Computed values

Rb2VSeCl5 [I4mm]; r2SCAN; formation enthalpy -1.6 eV per atom
BaGa₄O₇ [Pmn2₁]; HSE06; formation enthalpy -2.2 eV per atom
Hf₂Zr₃N₄ [P3̄m1]; LDA (remark: doubtful: it includes the strain energy of another functional's geometry); formation enthalpy -1.9 eV per atom
barium ruthenate (BaRuO₃) [P2₁/m]; MACE-MPA-0 (machine-learned potential); formation enthalpy -1.8 eV per atom
Ba₂HfSe₄ [I4/mmm]; SCAN+rVV10 (remark: doubtful: it includes the strain energy of another functional's geometry); formation enthalpy -2.0 eV per atom
HfRu5Si4 [P4/mmm]; SOGGA; formation enthalpy -0.8 eV per atom
barium orthogermanate (Ba₂GeO₄) [I4/mmm]; RPA@r²SCAN; formation enthalpy -2.6 eV per atom
W₅TiN₆ [P3m1]; rVV10 (remark: doubtful: it includes the strain energy of another functional's geometry); formation enthalpy -0.3 eV per atom
ordered PbSe₀.₅S₀.₅ [P4/mmm]; TPSS; formation enthalpy -0.6 eV per atom
Ba2SrAlO [P4/mmm]; MS-PBEl; formation enthalpy -1.1 eV per atom
Al4Si2SeS [P1]; PBEsol; formation enthalpy -0.3 eV per atom
ZrGa2F8 [C2/m]; HSE06; formation enthalpy -3.1 eV per atom